First-principles data

Compound, System, Functional, Remark, ⁶⁷Zn C_Q [MHz]
amorphous form of InGaZnO4, "Zn atom (bonded to 3 O and 1 H; to 4 O without the defect; 1.99 Å from the defect) at an O vacancy holding one H (charge +1; as H on metal; the missing O was bonded to 1 In and 3 Zn; nearest metals Zn at 1.8 Å, Zn at 2.0 Å, In at 2.2 Å, Zn at 2.6 Å and Ga at 3.3 Å)", LAK on r²SCAN geometries, such values missed their lab check; a learned potential made the glass, 36.5